First-principles data

[DFT-HSE06] rhombohedral Bi1 Ca1 S1 Se1 (No. 160) (remark: doubtful: it includes the strain energy of another functional's geometry): E_form = -1.0 eV/atom